| formula | space group | case | method | theoretical VBM–CBM gap [eV] | experimental value |
|---|---|---|---|---|---|
| magnesium aluminum hydride | P-3m1 | isolated sheet, 3L | PBEsol+D3(BJ) | 4.37 | - |
| ZrO2 | P42/nmc | (100) surface, 7.2 Å film | DFT (LDA) | 3.36 | bulk ZrO2 (tetragonal, P42/nmc): band gap = 5.8 eV |